First-principles data

Experiment gives Cu2CdSnSe4 (I-42m) a band gap of 0.9 eV (stannite, 298 K). At the HSE06, corrected for spin-orbit coupling level, stannite copper cadmium tin selenide (space group #121) shows a calculated smallest valence-to-conduction band separation at the same k-point of 0.62 eV.